formula	system	theory	remark	result
gaseous SiH2(NMe2)⁻	singlet, anion of: (dimethylamido)dihydridosilicon	ωB97X-D3(BJ)	-	Hirshfeld charge on Si -0.27 e; minimum Hirshfeld atomic charge among terminal H atoms on the central Si -0.17 e; maximum Hirshfeld charge q of an individual terminal H on the central Si atom -0.16 e; net Hirshfeld charge on the dimethylamide ligand -0.41 e
interstitial C in a metal/insulator/metal stack of amorphous SiO2 between Ru(0001) electrodes, with 1.1 more O per nm²	N = 10.5×10¹³ cm⁻², 1.0 Å from the electrode's outermost plane at interface 1	LAK	one site in one model; only its sign was checked against measurements	shift of the metal/oxide barrier for electrons (positive toward higher effective work function) 0.10 eV
gas-phase dissociative electron attachment e⁻ + iPrCp → C5H4 (SMILES [C]1C=CC=C1) + iPr⁻	parent molecule: isopropylcyclopentadienyl radical	B2GP-PLYP-D3(BJ)//ωB97X-D3(BJ)	not checked against measurements	thermodynamic threshold (T = 0 K) 4.66 eV
reaction Ru(dmpd)* + H* → Ru* + Hdmpd* on Ru(10-11)	Hdmpd: 2,4-dimethyl-1,3-pentadiene, dmpd: 2,4-dimethylpentadienyl	rev-vdW-DF2	close to its periodic image, so may depend on the cell's size; the saddle is only one stage's, and another may be higher; DFT didn't follow the whole path; an earlier saddle may be higher	transition-state Ru–C bond length for the bond being broken 2.70 Å; d(C–H) at the transition state for the incipient bond 1.40 Å; magnitude of the imaginary frequency at the transition state in the rigid-slab approximation 662 cm-1; net Bader charge on the adsorbate in the activated complex -0.59 e; zero-point vibrational energy correction to the forward reaction barrier -0.06 eV